First-principles data

Within r2SCAN meta-GGA, an O atom (bonded to 1 In, 1 Ga and 2 Zn; 2.56 Å from the defect) at an O vacancy holding one H (charge -1; as H on metal; the missing O was bonded to 3 In and 1 Ga; nearest metals Ga at 2.0 Å, Ga at 2.2 Å, In at 2.3 Å, In at 2.3 Å and In at 2.9 Å) in amorphous InGaZnO4 (a-InGaZnO4) (remark: not checked against measurements; a learned potential made the glass; metals trap two of the electrons, and in HSE06 such forms are almost never as stable as charge +1; includes a lasting rearrangement of the glass; without the cell's charged background, about 0.2 eV higher per unit of positive charge; with the core hole its sign may differ) is found to have an O 1s XPS binding energy shift (initial-state approximation) referenced to the mean of all O sites in the defect-free film of 0.01 eV and an O 1s BE shift (initial state only, same atom, defective minus pristine) of 0.22 eV.